DFT results

formula  space group  functional  refractive index at long wavelengths  electronic permittivity  refractive index at 589 nm  birefringence at long wavelengths  birefringence at 589 nm  Abbe number
CeFe(PO4)2  P-3  r2SCAN+U shifted to the HSE06 gap  1.80  3.24  1.83  0.041  0.050  28